Simulation summary

With RPBE//r²SCAN+rVV10, we obtain for the reaction Zr* + F* + C2H6(g) → Zr(C2H5)* + HF(g) at a top Zr atom (originally bonded to already come out onto the surface, 6.4 Å from its site, and has 6 F) on F-covered monoclinic ZrO2(-111), 18.0 F atoms/nm² (reconstructed surface, 1.33 nm² cell) (remark: not checked against measurements; includes a rearrangement of the surface; the surface has many rebuilt forms, and lower ones may exist; the surface is metastable, as it has a lower form) a ΔE of ligand uptake of 4.47 eV.

With RPBE//rev-vdW-DF2, we obtain for H–O bond cleavage in adsorbed OH, leaving H* and O*, on NiSi2(111) with Si termination (remark: not checked against measurements) an energy of reaction with all species adsorbed separately of 0.75 eV.

Calculations on the gas-phase reaction SnH3(NiPr2) → SnH2 + HNiPr2 with r²SCAN-D4//PBE0-D3(BJ) (remark: not checked against measurements) yield an enthalpy of activation at 298 K (one step) of 158.2 kJ mol⁻¹.

With PBEsol on r²SCAN geometries, we obtain for Cr diffusing by the vacancy mechanism in CuAl2 [I4/mcm] (Al-substitutional, in a pair with V_Al, rich limits at Δμi = 0 or zero vacancy formation energy, whichever is reached first, without other compounds) (remark: the same calculation in r2SCAN missed its lab check; an upper bound; diffusion in real samples may be far faster) a Cu-rich activation energy for diffusion via equilibrium vacancies of 1.88 eV and an Al-rich activation energy for diffusion via equilibrium vacancies of 2.14 eV.

Calculations on an O atom (bonded to 1 In and 2 Ga; 2.81 Å from the defect) at interstitial H (charge +1; as a hydroxyl; nearest metals Zn at 2.6 Å, In at 2.6 Å, In at 2.7 Å, Ga at 3.3 Å and Ga at 3.6 Å) in amorphous InGaZnO4 of low density (4.75 g/cm³) with r²SCAN (remark: not checked against measurements; a learned potential made the glass; includes a lasting rearrangement of the glass; without the cell's charged background, about 0.2 eV higher per unit of positive charge; with the core hole its sign may differ) yield a ΔEB(O 1s, initial state) with respect to the pristine-film O average of -0.33 eV and an initial-state chemical shift of the O 1s XPS binding energy from the same atom's defect-free value of 0.20 eV.

With r²SCAN-D4/SMD//B3LYP-D4, we obtain for the aqueous oxidation of the Si-Si bond of Si(SiH3)2(OH)-SiH3 (a cluster model of silicon) by H2O2 with H3O⁺ (extra explicit H2O: 3, etchant: 1 M and preassociated, oxidation: single-step) (remark: this method missed its lab check; the change with temperature is unreliable) a log10 of the Eyring rate constant per bond (s⁻¹) at 80 °C and 1 M preassociated etchant of 1.6.

With rev-vdW-DF2, we obtain for the reaction Al(CH3)2* + CoCl2* → Al(CH3)2Cl* + CoCl* on Al/Co-terminated CoAl(110) (remark: this method puts whole depositions too far uphill; the program warned about an electronic state) an energy of reaction with all species adsorbed separately of -0.34 eV.

With ωB97M-V//ωB97X-D3(BJ), we obtain for the gas-phase dissociative electron attachment e⁻ + GeMe3(NSi2H6) → GeMe3⁻ + NSi2H6 (remark: not checked against measurements) a reaction threshold energy from thermochemistry at 0 K of 2.96 eV.

With CCSD(T)//PBE0-D3(BJ), we obtain for the gas-phase reaction HfF4(NH2Me) → HfF4 + MeNH2 (remark: not checked against measurements) a bond dissociation energy at 298 K (as an enthalpy) of 112.3 kJ mol⁻¹.

With transition-state theory on rev-vdW-DF2//r²SCAN+rVV10, we obtain for the reaction O-H* + MoCl5 → O-MoCl4* + HCl at a full inhibitor layer of 3-hexyne (bound by hexyne + H* → C6H11*; 2.7 per nm²) on amorphous TiO2 film surface with an areal OH density of 4.1/nm² (lateral cell area 1.46 nm², under 10 Pa of gas) (remark: not checked against measurements; from a constrained structure, not a true saddle; one patch of a glass that a learned potential made; with estimated vibrations) an Arrhenius activation energy for reaction from the adsorbed state (400 °C) of 0.86 eV, a base-10 logarithm of the unimolecular rate constant from the adsorbed state in s⁻¹ at 400 °C of 6.8 and a log10 of the fraction of impinging molecules that react at 400 °C of -7.6.

Calculations on an O atom (bonded to 2 In, 1 Ga and 1 Zn at 1.81 to 2.51 Å) in amorphous multicomponent oxide with In, Ga and Zn cations in a mole ratio of 2:2:1 (no defects, quench #8) with r²SCAN with semicore states (remark: such values missed their lab check; a learned potential made the glass; the sign means little, as η is near 1) yield a ¹⁷O C_Q of -2.50 MHz.

With r²SCAN+rVV10, we obtain for t-phase Hf0.5Zr0.5O2 (P42/nmc) with 6.25% Ba (cation-site basis) and 3.12% compensating O vacancies (O-site basis) (epitaxial constraint: polar phase (001), biaxial strain +2%, orientation of lowest energy for this phase, 1 SQS, Hf15Zr15Ba2O62) (remark: the tetragonal cell is distorted, and is tetragonal only on average) an effective coordination number of barium of 7.3, an average bond length of Ba of 2.633 Å, an effective coordination number of hafnium of 6.2, an average bond length of Hf of 2.125 Å, an effective coordination number of zirconium of 6.3 and an average bond length of Zr of 2.148 Å.

With RPBE + transition-state theory with a kT/h prefactor, we obtain for a missing O atom near the interface of noncrystalline Al2O3 with the β-Ga2O3(-201) surface (1.1 Å into the β-Ga2O3 from interface 1, total charge 0, reaction: the O vacancy + H2 → 2 H on its cations) (remark: one path at one site in one model; not checked against measurements) an order of magnitude, log10(k/s⁻¹), of the forward rate with zero-point vibrational energy correction at 125 °C of 10.5, an order of magnitude, log10(k/s⁻¹), of the forward rate with zero-point vibrational energy correction at 400 °C of 11.7, a common logarithm of the zero-point-corrected back-reaction rate in s⁻¹ at 125 °C of 0.2 and a common logarithm of the zero-point-corrected back-reaction rate in s⁻¹ at 400 °C of 5.6.

With RPBE + harmonic transition-state theory on rescaled r²SCAN geometries and vibrations, we obtain for C_i diffusion in ZrN [Fm-3m] (at rest C takes a site of N and pushes that atom out, under 1 bar each of CH4 and H2, as if the solution stayed dilute and no compound formed) (remark: not checked against measurements) a log₁₀ of the permeability Φ (atoms m⁻¹ s⁻¹) at 100 °C of -67.1, a log₁₀ of the permeability Φ (atoms m⁻¹ s⁻¹) at 400 °C of -24.8 and a log₁₀ of the permeability Φ (atoms m⁻¹ s⁻¹) at 800 °C of -4.9.

Calculations on the initial uptake of MoCl5 after the inhibitor 3-hexyne (100 Pa; a layer with a one-molecule gap in each cell wherever it stays) on Ru(0001) (clean) vs. a-SiO2 (4.1 OH nm⁻²) (precursor pressure of 10 Pa) with transition-state theory on optB88-vdW//r²SCAN+rVV10 (no better than guessing on published processes) (remark: r2SCAN+rVV10 missed its lab check on sticking probabilities; first steps on ideal surfaces, not a film's selectivity; one patch of a glass that a learned potential made; the slab has a lower form; this approach missed its lab check on selectivity; uptake on Ru(0001) may be too high; uptake on SiO2 may be too low) yield a log10[uptake rate on Ru(0001) / uptake rate on SiO2] at 250 °C of 0.0, a log10[uptake rate on Ru(0001) / uptake rate on SiO2] at 400 °C of 0.4 and a log10[uptake rate on Ru(0001) / uptake rate on SiO2] at 550 °C of 1.0.

With LAK on r²SCAN geometries, we obtain for a Ga atom (bonded to 5 O; 3.27 Å from the defect) at an O vacancy holding one H (charge -1; as H on metal; the missing O was bonded to 3 Ga; nearest metals Ga at 1.6 Å, Ga at 1.8 Å, Ga at 2.1 Å, Ga at 3.4 Å and Ga at 3.4 Å) in amorphous Ga-Zn mixed oxide with a molar Ga-to-Zn ratio of 5:1 (remark: such values missed their lab check; a learned potential made the glass; metals trap two of the electrons, and in HSE06 such forms are almost never as stable as charge +1; the sign means little, as η is near 1) a gallium-71 quadrupolar coupling C_Q of -12.2 MHz.

Calculations on cleavage of the SiHI–Br bond in gas-phase SiHBrI with ωB97M-V//ωB97X-D3(BJ) (remark: not checked against measurements) yield a BDE at 0 K of 2.47 eV.

Calculations on the reaction Ge-H* + WF6 → Ge-WF5* + HF (ligand exchange on a hydrogen-ended surface) on Ge(100)-(2×1):H, one H per surface dimer atom (lateral cell area of 1.28 nm²) with rev-vdW-DF2//r²SCAN+rVV10 (remark: not checked against measurements) yield an activation barrier relative to the adsorbed state of 1.58 eV, a transition-state energy relative to the separated reactants of 1.28 eV, a reverse activation energy from the adsorbed products of 0.60 eV and an overall kinetic barrier for reaction and desorption (largest cumulative climb between any state and a later one) of 1.58 eV.

Calculations on the Pt_Hf defect in ordered Hf0.5Zr0.5O2 [Pc] (total magnetic moment 0 μB for q = -2 and 1 μB for q = -3, metastable configuration at q = -2) with r²SCAN (remark: it has rearranged away from the named sites; one charge is never the lowest (negative U); the carrier changes its orbital on the way; from an extrapolated curve; such barriers missed their lab check, and real ones can be far lower) yield a ΔEb for electron capture, q = -2 (classical, from potential energy curves along the configuration coordinate) of 0.03 eV.

Calculations on the N-decorated Σ13 [-111](431) symmetrical tilt boundary in fcc copper (interstitial occupancy, solute areal density of 1.02×10¹⁴ cm⁻²) with PBEsol + Landauer transport (remark: the same calculation in r2SCAN missed its lab check on pure metals' clean boundaries; the solute changed the boundary's structure; may not be converged) yield an additional specific resistance due to the solute of 0.123 fΩ m², an area-normalized resistance of 0.264 fΩ m², an average probability of electron reflection of 23.4 % and a conductance per area from the Landauer formula of 0.8869 ×10¹⁵ S/m².

With ωB97X-D3(BJ), we obtain for the gas-phase reaction Si(CH3)3(NHSi(CH3)3) + HOSiH2OSiH2OH → Si(CH3)3(OSiH2OSiH2OH) + Si(CH3)3(NH2) (second reactant: a molecular model of a pair of neighbouring silanols; surface modeled: silica) a H-O Mayer bond order (longer reacting bond in the second reactant) of 0.93.

Calculations on one Sn atom on free-standing monolayer 1H-MoS2 with a vacancy of one Mo and all its six S neighbours (where it lands, in a periodic sheet of 74 atoms) with r²SCAN+rVV10 yield an energy of the highest occupied state referenced to the atom-side vacuum level of -5.92 eV and a LUMO level, with the atom-side vacuum level as zero of -5.35 eV.

With r²SCAN, we obtain for AlN [P63mc] (wurtzite, (10-11)[-12-10] shear, all other stress components relaxed) a strain normal to the shear plane at 21% shear strain of 0.9 %, a strain normal to the shear plane at 24.5% shear strain of 1.2 %, a strain normal to the shear plane at 26.2% shear strain of 1.4 % and a strain normal to the shear plane at 28% shear strain of 1.6 %.

Calculations on an added Al atom in a-SnO2 (charge state +3, EF at midgap, averaged over the lowest-energy site of each cell) with PBEsol on r²SCAN geometries (remark: not checked against measurements; a learned potential made the glass) yield a solution energy referenced to bulk Al of -7.78 eV and a solution energy with a gas-phase Al atom as reference of -11.59 eV.

With HSE, we obtain for interstitial Ni in zinc-blende ZnSe [F-43m] (remark: a lower state may be missing; a further charge may be stable; this method missed its lab check) a lowest stable charge state q of 0.00 e.

Calculations on the perovskite modification of SrTiO3 ((111) film at +3% biaxial strain, space group Cc, pseudocubic axes a ≤ b ≤ c, single domain at 0 K and fixed strain) with r²SCAN+rVV10 with PBEsol's Born charges and ε∞ (remark: this method missed its lab check; the cell is polar, so this may be a frozen ferroelectric's response; r2SCAN+rVV10 missed a lab check of how strain shifts anatase's soft mode; omits the quantum motion that keeps real SrTiO3 non-polar) yield a polarisation response to a 1 MV/cm field normal to the film, in the more polarisable sense of 5.84 μC/cm² and an electrostatic energy density stored at 1 MV/cm in the dielectrically softer direction along the film normal of 3.00 J/cm³.

With ωB97M-V//ωB97X-D3(BJ), we obtain for the gas-phase ion-pair formation e⁻ + RhMeF2 → RhMeF⁺ + F⁻ + e⁻ (remark: not checked against measurements) a reaction threshold energy from thermochemistry at 0 K of 9.56 eV.

Calculations on EtSH adsorbed on bare monoclinic HfO2(001) (coverage 0.95 per nm², reacted: split into C2H5S (on Hf) and H (on O), 1 S-H bond opened) with r²SCAN+rVV10 (remark: not checked against measurements; the surface is metastable, as it has a lower form; other products may be lower) yield a reactive adsorption energy E_ads vs. gas-phase adsorbate (more negative = stronger binding) of -1.99 eV.

Calculations on Rh_2 adsorbed on a 2D h-BN monolayer (most favorable stacked or standing-up configuration) with r²SCAN+rVV10 yield a minimum Rh-Rh interatomic distance in the cluster of 2.31 Å, a shortest interatomic distance to N in the surface of 2.35 Å, a qB(cluster) of 0.02 e, a Hirshfeld net spin population N↑ − N↓ of the cluster of 3.8 μ_B and a metal–support adhesion energy of the whole cluster, with the free cluster held in its adsorbed shape (positive if bound) of 1.03 eV.

With r²SCAN+rVV10, we obtain for wurtzite AlN with Zn on 16.7% of the cation sites and Si on 16.7% of the cation sites ((0001) film at +1% biaxial strain, one quasi-random Al32Zn8Si8N48 cell) a Q_Bader(Al), mean of 2.50 e, a Q_Bader(Zn), mean of 1.11 e, a Q_Bader(Si), mean of 3.14 e and a Q_Bader(N), mean of -2.37 e.

With r²SCAN+rVV10, we obtain for one N2 molecule in glassy SiO2 (at the top of the barrier for crossing a ring of 7 Si and 7 O at one periodic cell's bottleneck, centred 2.23 Å from the nearest atom of the undisturbed structure, closest gas–glass contact N–O 2.54 Å) (remark: a learned potential made the glass) a guest harm. vib. freq. (highest, glass fixed) of 2490 1/cm, a harmonic wavenumber ν̃ of the 2nd highest guest mode in a rigid glass matrix of 270 1/cm, a 3rd highest harmonic normal-mode frequency of the gas species with the glass network fixed of 240 1/cm, a 4th largest harmonic wavenumber of the guest species with the host immobilized of 200 1/cm and a 5th largest harmonic wavenumber of the guest species with the host immobilized of 180 1/cm.

Calculations on a free-standing (100) film of 4 cation layers cut from θ (C2/m) Al2O3 (indexed on a 11.8 × 2.9 × 5.6 Å cell, bare) with r²SCAN+rVV10 (remark: not checked against measurements) yield a cation-plane spacing d(1–2), numbered from the outermost plane, mean of top and bottom of 2.838 Å and a cation-plane spacing d(2–3), numbered from the outermost plane, mean of top and bottom of 2.824 Å.